DFT-HSE06 run on AgAlS₀.₂₀₈Te₁.₇₉₂ [I4̄2d], substitutionally disordered alloy finished: computed fundamental gap including spin–orbit effects = 1.91 eV, computed bandgap bowing coefficient b = 2.01 eV, band gap bowing with SOC = 1.92 eV
DFT-r2SCAN run on monoclinic PTO [P2₁/m], (001)-oriented surface, outermost layer O, subsurface O and Pb finished: empty surface state depth below E_C = 0.67 eV, mean of the two principal surface stresses (tension positive) = 1.6 N/m
DFT-r2SCAN run on tetragonal SrPdSn₃ [I4mm], (101)-oriented surface, outermost layer Sn, subsurface Pd and, on the other side, outermost layer Sr, subsurface Sn and Sn finished: surface energy averaged over both terminations = 0.72 J/m^2, half the trace of the mean surface stress tensor (tensile positive) = 0.8 N/m
r²SCAN with HSE06 band edges run on hexagonal lithium peroxide [P6₃/mmc], V_Li, 2c position, fractional coordinates 1/3, 2/3, 0.25, at the chemical potentials of the compound's decomposition products (remark: further charges may be stable) finished: energy of formation for net charge -1 with the electron chemical potential at the VBM = 2.23 eV
DFT-r2SCAN run on ScMgGa2 [P4/mmm], (100) surface, ending in MgGa over ScGa finished: E_vac − E_F = 3.7 eV
r²SCAN+rVV10 run on AuGaI2Br2 [P1] finished: E_f = -0.5 eV atom⁻¹
r²SCAN+rVV10 run on Cs2Ba3Cu2Sb2S10 [C2/m], self-trapped electron finished: polaron binding energy = 0.77 eV, energy level below the conduction band minimum = 1.61 eV, lattice deformation energy = 0.84 eV
DFT-HSE06 run on magnetoplumbite-type strontium hexaaluminate, (101̄2)-oriented surface, outermost layer O (out of AlO), subsurface half a layer of Al, AlO, O, 3 Al, Al₂O₈, O, 5 O, Sr, Al (out of AlO) and Al₃O₂, from the bulk band edges finished: IP = 7.2 eV